Computed values

crystal; symmetry; case; theory; E_strain [meV atom⁻¹]; mean in-plane stress σ∥ (positive = tensile) [GPa]
SnSiC2; P3m1; -2.25% biaxial strain in the (0001) plane, other dimensions held; PBEsol; 18.66; -10.67